Calculated properties

r²SCAN run on amorphous InGaZnO4 (cooled at 270 K/ps), O vacancy (charge +1; the missing O was bonded to 2 In and 1 Ga; nearest metals Ga at 1.8 Å, In at 2.0 Å, In at 2.5 Å, Ga at 3.5 Å and In at 3.5 Å) (remark: not checked against measurements; a learned potential made the glass; this form is never the stable one in HSE06) finished: RMS field spread σB of the whole In, Ga and H EPR hyperfine pattern about its center of gravity = 95.8 mT, rms EPR linewidth ΔB_rms (whole pattern, In, Ga and H hyperfine structure, top-contributing nucleus left out) = 40.7 mT, spin-density participation ratio normalised to a cell of about 170 atoms = 0.035
HSE06 on r²SCAN geometries run on non-crystalline Ga2O3, O vacancy (charge +1; the missing O was bonded to 3 Ga; nearest metals Ga at 1.7 Å, Ga at 2.0 Å, Ga at 2.3 Å, Ga at 3.1 Å and Ga at 3.6 Å) (remark: not checked against measurements; a learned potential made the glass; this form is never the stable one in HSE06) finished: RMS field spread σB of the whole In, Ga and H EPR hyperfine pattern about its center of gravity = 79.0 mT, rms EPR linewidth ΔB_rms (whole pattern, In, Ga and H hyperfine structure, top-contributing nucleus left out) = 10.7 mT, spin-density participation ratio normalised to a cell of about 180 atoms = 0.031
r²SCAN run on amorphous Ga-Zn oxide (Ga:Zn = 1:1), O vacancy holding one H (charge 0; as H on metal; the missing O was bonded to 1 Ga and 2 Zn; nearest metals Ga at 1.6 Å, Zn at 1.7 Å, Zn at 2.3 Å, Ga at 3.2 Å and Ga at 3.4 Å) (remark: not checked against measurements; a learned potential made the glass; this form is never the stable one in HSE06) finished: RMS field spread σB of the whole In, Ga and H EPR hyperfine pattern about its center of gravity = 26.0 mT, rms EPR linewidth ΔB_rms (whole pattern, In, Ga and H hyperfine structure, top-contributing nucleus left out) = 3.1 mT, spin-density participation ratio normalised to a cell of about 160 atoms = 0.043
HSE06 on r²SCAN geometries run on amorphous In-Ga-O with In:Ga = 2:1, O vacancy (charge +1; the missing O was bonded to 2 In and 1 Ga; nearest metals In at 1.8 Å, In at 2.1 Å, Ga at 2.6 Å, Ga at 3.2 Å and Ga at 3.4 Å) (remark: not checked against measurements; a learned potential made the glass; this form is never the stable one in HSE06) finished: RMS field spread σB of the whole In, Ga and H EPR hyperfine pattern about its center of gravity = 453.1 mT, rms EPR linewidth ΔB_rms (whole pattern, In, Ga and H hyperfine structure, top-contributing nucleus left out) = 50.7 mT, spin-density participation ratio normalised to a cell of about 180 atoms = 0.030
LAK on r²SCAN geometries run on amorphous InGaZnO_x (In/Ga/Zn molar ratio 1/1/4), O vacancy (charge +1; the missing O was bonded to 1 In, 1 Ga and 1 Zn; nearest metals In at 1.9 Å, Zn at 2.2 Å, Ga at 2.8 Å, Zn at 3.1 Å and Zn at 3.3 Å) (remark: not checked against measurements; a learned potential made the glass; it may ionize in a larger cell; this form is never the stable one in HSE06) finished: RMS field spread σB of the whole In, Ga and H EPR hyperfine pattern about its center of gravity = 412.3 mT, rms EPR linewidth ΔB_rms (whole pattern, In, Ga and H hyperfine structure, top-contributing nucleus left out) = 16.1 mT, spin-density participation ratio normalised to a cell of about 160 atoms = 0.055
LAK on r²SCAN geometries run on amorphous Ga-Zn-O with Ga:Zn = 1:5, O vacancy (charge +1; the missing O was bonded to 2 Ga and 1 Zn; nearest metals Ga at 1.6 Å, Zn at 1.8 Å, Ga at 2.1 Å, Zn at 3.4 Å and Zn at 3.4 Å) (remark: not checked against measurements; a learned potential made the glass; this form is never the stable one in HSE06) finished: RMS field spread σB of the whole In, Ga and H EPR hyperfine pattern about its center of gravity = 68.8 mT, rms EPR linewidth ΔB_rms (whole pattern, In, Ga and H hyperfine structure, top-contributing nucleus left out) = 1.3 mT, spin-density participation ratio normalised to a cell of about 150 atoms = 0.053
r²SCAN run on amorphous In-Zn-O with In:Zn = 1:3, O vacancy (charge +1; the missing O was bonded to 1 In and 3 Zn; nearest metals Zn at 2.0 Å, Zn at 2.2 Å, In at 2.4 Å, Zn at 2.8 Å and Zn at 3.4 Å) (remark: not checked against measurements; a learned potential made the glass; it may ionize in a larger cell; this form is never the stable one in HSE06) finished: RMS field spread σB of the whole In, Ga and H EPR hyperfine pattern about its center of gravity = 20.4 mT, rms EPR linewidth ΔB_rms (whole pattern, In, Ga and H hyperfine structure, top-contributing nucleus left out) = 16.2 mT, spin-density participation ratio normalised to a cell of about 150 atoms = 0.088
LAK on r²SCAN geometries run on amorphous In-Ga oxide (In:Ga = 1:5), O vacancy (charge +1; the missing O was bonded to 3 Ga; nearest metals Ga at 1.2 Å, Ga at 1.8 Å, Ga at 3.3 Å, Ga at 3.6 Å and Ga at 3.6 Å) (remark: not checked against measurements; a learned potential made the glass; this form is never the stable one in HSE06) finished: RMS field spread σB of the whole In, Ga and H EPR hyperfine pattern about its center of gravity = 82.5 mT, rms EPR linewidth ΔB_rms (whole pattern, In, Ga and H hyperfine structure, top-contributing nucleus left out) = 49.3 mT, spin-density participation ratio normalised to a cell of about 180 atoms = 0.043
HSE06 on r²SCAN geometries run on amorphous InGaZnO_x (In/Ga/Zn molar ratio 2/1/2), O vacancy (charge +1; the missing O was bonded to 1 In, 1 Ga and 1 Zn; nearest metals Ga at 1.8 Å, Zn at 1.9 Å, In at 2.4 Å, Zn at 3.3 Å and Zn at 3.4 Å) (remark: not checked against measurements; a learned potential made the glass; this form is never the stable one in HSE06) finished: RMS field spread σB of the whole In, Ga and H EPR hyperfine pattern about its center of gravity = 31.2 mT, rms EPR linewidth ΔB_rms (whole pattern, In, Ga and H hyperfine structure, top-contributing nucleus left out) = 7.1 mT, spin-density participation ratio normalised to a cell of about 160 atoms = 0.051